Simulation summary

| Formula | Symmetry | Case | Theory | Remark | Result |
|---|---|---|---|---|---|
| tungsten monocarbide (WC) | P-6m2, no. 187 | WC structure, (11-20) biaxial tension, equal in-plane strains, zero out-of-plane normal stress | r2SCAN | past the first instability in r2SCAN | volume strain ε<sub>V</sub> at 12% in-plane biaxial strain 20.2 %; volume strain ε<sub>V</sub> at 14% in-plane biaxial strain 23.9 %; volume strain ε<sub>V</sub> at 16% in-plane biaxial strain 27.5 %; volume strain ε<sub>V</sub> at 18% in-plane biaxial strain 30.8 % |
| amorphous In-Ga-O with In:Ga = 1:2 | - | O atom (of a hydroxyl; neighbours Ga at 1.96 Å (which has 5 O), In at 2.23 Å (6 O); H at 0.971 Å; 0.97 Å from the defect) at interstitial H (charge +1; as a hydroxyl; nearest metals Ga at 2.5 Å, Ga at 2.7 Å, Ga at 2.7 Å, In at 2.7 Å and Ga at 3.3 Å), smeared by 1 eV, energy axis anchored to the peak position measured for ZnO | r²SCAN with half a core hole | not checked against measurements; a learned potential made the glass | X-ray absorption cross-section σ at O K-edge peak 1 of 3 1.02 Mb; maximum cross-section σ<sub>max</sub> of O K-edge absorption peak 2 of 3 1.29 Mb; O K-edge absorption cross section at the 3rd of 3 peaks 0.61 Mb |
| sinoite (disilicon dinitride oxide) | - | Si-site Co, spin-polarized, total moment 4 μB at charge state -1 and 3 μB at charge state -2 | HSE06 | such values missed their lab check | free-to-bound emission linewidth at 0 K (electron capture in charge state -1) 0.56 eV; spectral width of the emission at T = 0 K (h⁺ capture, initial q = -2) 0.57 eV |
| V_P near the interface of an Al<sub>2</sub>O<sub>3</sub> layer on the In-terminated InP(001) surface | - | 2.0 Å into the InP from interface 1, the upper cation-terminated (001) face of InP against Al2O3, at a site bonded to 4 In, Fermi level at the VBM of InP, against black P | r2SCAN | one site in one model; includes a wider rearrangement of the stack; not converged with the cell's size; not checked against measurements | formation energy (q = -1) 2.89 eV |
| Si-Si scission by F⁻(aq) (Si model cluster: SiF<sub>3</sub>-Si(OH)<sub>3</sub>) | - | plus 3 explicit H2O, etchant conc. 1 M, proceeding associatively | PBE0-D3(BJ)/SMD//B3LYP-D4 | this method missed its lab check | effective activation Gibbs energy at 25 °C (maximum rise above the lowest preceding minimum, reactants included) 107.8 kJ/mol; log10(k<sub>Eyring</sub>/s⁻¹) per bond at 25 °C with 1 mol/L etchant -6.1 |
| gas-phase dissociative ionization e⁻ + SnMe(NMe2)3 → SnMe(NMe2)2 + NMe2⁺ (rearranged) + 2 e⁻ | - | - | PBE0-D3(BJ)//ωB97X-D3(BJ) | not checked against measurements | thermochemical threshold E<sub>th</sub>(0 K) 8.23 eV |
| atomic F adsorbed on Hf/N-terminated HfN(100) | - | - | RPBE//rev-vdW-DF2 | the same calculation in rev-vdW-DF2 missed its lab check on binding energies | harmonic free energy of adsorption at 10 Pa and 200 °C -4.98 eV; harmonic free energy of adsorption at 10 Pa and 300 °C -4.77 eV; harmonic free energy of adsorption at 10 Pa and 400 °C -4.57 eV |
| near-interface V_Si in a SiO<sub>2</sub>/Si<sub>0.75</sub>Ge<sub>0.25</sub>(110) stack (Si<sub>0.75</sub>Ge<sub>0.25</sub> strained to Si) | - | distance into Si<sub>0.75</sub>Ge<sub>0.25</sub> from interface 1: 6.7 Å, first coordination shell of 2 Ge and 2 Si | HSE06 | one site in one model; this method missed its lab check | isotropic part of the 29Si hyperfine tensor at the atom with the largest spin, charge state -1 -407.9 MHz |
| CH<sub>3</sub> adsorbate on an Al<sub>3</sub>Sc(111) slab with Al/Sc termination and 3.0 preadsorbed C5H5 per nm² | - | in-plane cell area 2.03 nm² | r²SCAN+rVV10//rev-vdW-DF2 | the same calculation in rev-vdW-DF2 missed its lab check on clean surfaces; the surface itself rearranges; may include a further rebuilding of the surface; the clean surface's cell may differ in width | coverage-induced change in adsorption energy from the clean surface (positive if weaker) 0.18 eV |
| gas-phase dissociation S(NEtMe)2 → S(NEtMe) + NEtMe | - | - | PBE0-D3(BJ)//ωB97X-D3(BJ) | not checked against measurements | dissociation energy at 0 K 1.91 eV |
| InAs | F-43m | under a constant hydrostatic pressure of 8 GPa, in shear on (111) along [11-2], other stresses relaxed, stress and strain counted from the hydrostatic state | r2SCAN | - | true shear stress at a shear strain of 1.4% 0.29 GPa; true shear stress at a shear strain of 3.5% 0.66 GPa; true shear stress at a shear strain of 7% 1.20 GPa; true shear stress at a shear strain of 10.5% 1.63 GPa; true shear stress at a shear strain of 14% 1.94 GPa; true shear stress at a shear strain of 17.5% 2.16 GPa |
| anatase titania | - | O-site N neighboring Ti-site Mg, charge 0, spin 1/2, about Cs symmetry, nucleus: O with 3 Ti at 1.91 to 1.99 Å, 2.69 Å from the atom with the most spin, mean of 2 alike | HSE06 | - | PAW-sphere p spin population of the atom 0.013 electrons |
| monoclinic hafnium dioxide | P2<sub>1</sub>/c, no. 14 | vacancy on the O sublattice neighboring Hf-site Mg, 3-fold Hf-coordinated O site, mean distance 2.08 Å, total magnetic moment 1 μB for q = -1 and 0 μB for q = -2, metastable configuration for q = -2 | HSE06 | such barriers missed their lab check, and real ones can be far lower | electron capture barrier E<sub>b</sub> (classical, CCD, initial charge state q = -1) 0.03 eV; E<sub>b</sub> (Marcus), electron capture, q = -1 0.03 eV |
| W at the coincidence interface of Ir(111) with bcc Ta(110) | - | 1 solute per 0.77 nm², 6:5 surface unit cell match, twist angle 19.5°, Ta strain 0.8% and -1.3% | r2SCAN | this method missed its lab check; an idealized interface, with no sites tried inside the Ta; the conductor would break within itself first | change in ideal work of separation per segregant atom, Rice-Wang thermodynamic model, segregant on the Ta fracture surface (negative if embrittling) 2.98 eV; areal change in interface separation energy caused by the solute, solute left on the Ta surface 0.62 J/m^2 |
| amorphous In-Ga-Zn oxide (In:Ga:Zn = 2:1:3) | - | Zn atom (bonded to 4 O; 3.83 Å from the defect) at an O vacancy (charge +2; the missing O was bonded to 1 In, 1 Ga and 2 Zn; nearest metals Zn at 2.1 Å, Zn at 2.3 Å, In at 2.4 Å, Ga at 2.4 Å and Zn at 3.3 Å) | LAK on r²SCAN geometries | such values missed their lab check; a learned potential made the glass | ⁶⁷Zn C_Q 22.4 MHz |
| carbon (C) | Fd-3m, no. 227 | substitutional Be dopant neighboring a substitutional Al dopant, charge 0, spin 1/2, about Cs symmetry, nucleus: C with 3 C at 1.51 to 1.58 Å, 1 Be at 1.64 Å and 1 Al at 2.17 Å, 4.11 Å from the atom with the most spin | HSE06 | - | isotropic HFCC for ¹³C 9.25 MHz; dipolar ¹³C hyperfine coupling constant T (A∥ = a<sub>iso</sub> + 2T) 4.12 MHz; spin density integrated over the atom's Voronoi cell 0.030 electrons; site-projected net spin of s character (PAW sphere) 0.002 electrons; PAW-sphere p spin population of the atom 0.022 electrons |
| cubic indium sesquioxide | - | In-site Zn, 6-fold O-coordinated In site, mean distance 2.19 Å, total magnetic moment 1 μB for q = 0 and 0 μB for q = -1, metastable configuration for q = 0 | HSE06 | the same atoms are lower as another defect; such barriers missed their lab check, and real ones can be far lower | electron capture barrier E<sub>b</sub> (classical, CCD, initial charge state q = 0) 0.07 eV; E<sub>b</sub> (Marcus), electron capture, q = 0 0.27 eV |
| acetic acid adsorbed on bare TaC(100) | - | coverage 0.78 per nm², intact | rev-vdW-DF2 | - | length of the shortest adsorbate-to-surface O-Ta bond 2.06 Å |
| Ru(0001) with no preadsorbed species | - | band of the symmetric C-H stretch of CH3 bonded to C (one mode per cell) at the reacting site after the step AlMe2(OiPr) → AlMe(OiPr)* + Me*, in-plane cell area of 1.0 nm² | rev-vdW-DF2 | not checked against measurements; the product may have lower forms | out-of-plane IR intensity per cell 6.8 km/mol |
| interstitial H in non-crystalline Sn-Zn oxide of metal ratio Sn:Zn = 1:1 | - | Fermi energy at E<sub>C</sub>, chemical potential set by ½H<sub>2</sub> | HSE06 (relaxed in HSE06) | a learned potential made the glass; not checked against measurements | sample-to-sample standard deviation of E<sub>form</sub> at the most favourable site, charge state +1 0.09 eV; standard deviation across samples of the formation energy at the most stable site in charge state -1 (hydride only for charge -1) 0.16 eV |
| amorphous In-Zn-O with In:Zn = 2:1 | - | In atom (bonded to 6 O; to 5 O without the defect; 2.92 Å from the defect) at interstitial H (charge +1; as a hydroxyl; nearest metals Zn at 2.3 Å, Zn at 2.4 Å, In at 2.7 Å, Zn at 2.9 Å and In at 2.9 Å) | HSE06 on r²SCAN geometries | such values missed their lab check, which had only other elements; a learned potential made the glass | ¹¹⁵In NQCC (C_Q) -177 MHz |
| Si–N bond cleavage by H<sub>3</sub>PO<sub>4</sub> together with H<sub>3</sub>O⁺ in the silicon nitride cluster model SiF<sub>3</sub>-N(SiH<sub>3</sub>)<sub>2</sub> in aqueous solution | - | reactants plus 3 explicit H2O, preformed etchant complex conc. 1 M, associative mechanism | LC-ωPBE-D3(BJ)/SMD//B3LYP-D4 | this method missed its lab check | ΔG(separated reactants → reactant complex) at 25 °C 36.7 kJ/mol; Gibbs free energy change at 25 °C from the separated reactants to transition state 1 (Si-O bond-forming step) 40.6 kJ/mol; Gibbs energy change from the separated reactants to the first intermediate (adduct) at 25 °C 23.5 kJ/mol; Gibbs energy ΔG of transition state 2 (transfer of hydrogen) relative to the infinitely separated reactants at 25 °C 35.9 kJ/mol; Gibbs free energy of the second intermediate (adduct) relative to the separated reactants at 25 °C 16.9 kJ/mol; Gibbs free energy of TS3 (Si-N bond cleavage) relative to the separated reactants at 25 °C 37.3 kJ/mol |
| amorphous Ga-Zn-O with Ga:Zn = 2:1 | - | Ga atom (neighbours O at 1.88, 1.91, 1.96, 2.01 and 2.04 Å; nearest metal Ga at 2.86 Å; 4.31 Å from the defect) at an O vacancy (charge +1; the missing O was bonded to 2 Ga and 1 Zn; nearest metals Ga at 1.8 Å, Zn at 1.9 Å, Ga at 2.2 Å, Ga at 2.7 Å and Zn at 3.3 Å) | LAK on r²SCAN geometries | not checked against measurements; a learned potential made the glass; the isotropic part lacks core polarization; this form is never the stable one in HSE06 | Ga-69 isotropic HFCC 89.0 MHz; smallest-magnitude principal value of the ⁶⁹Ga hyperfine tensor 85.0 MHz; ⁶⁹Ga HFC tensor principal value of intermediate magnitude 86.0 MHz; ⁶⁹Ga hyperfine tensor eigenvalue of greatest magnitude 96.0 MHz |
| amorphous In-Ga-O with In:Ga = 1:1 | - | O atom (bonded to 3 In and 1 Ga; 3.75 Å from the defect) at an O vacancy with one H 3.4 Å away (charge -1; as H on metal; the missing O was bonded to 3 In and 1 Ga; the metals nearest to the vacant site are In at 1.5 Å, In at 2.0 Å, Ga at 2.2 Å, In at 3.3 Å and Ga at 3.6 Å) | HSE06 on r²SCAN geometries | such values missed their lab check; a learned potential made the glass; metals trap two of the electrons, and in HSE06 such forms are almost never as stable as charge +1; the sign means little, as η is near 1 | electric quadrupole coupling constant C_Q of the O-17 nucleus 1.75 MHz |